Calculated properties

Task: estimate the DFT (PBEsol) result for ordered PbZr₀.₅Ti₀.₅O₃ (Pmm2, #25) (biaxially strained by +0.5% in the (001) plane).
Answer: min. optical phonon freq. at Γ (imag. as negative) -40.95 cm⁻¹

Task: estimate the RPBE result for MgZnO2 (P3m1).
Answer: min. optical phonon freq. at Γ (imag. as negative) 133.9 cm⁻¹

Task: estimate the DFT-LDA result for Ge₂Ga₂S₅ (P3̄m1, #164).
Answer: min. optical phonon freq. at Γ (imag. as negative) -80.27 cm⁻¹

Task: estimate the DFT (PBEsol) result for the gallium aluminum arsenide GaAl₂As₃ (I4̄m2, #119) (+2% uniaxial deformation along [001], cell otherwise fixed).
Answer: min. optical phonon freq. at Γ (imag. as negative) 78.97 cm⁻¹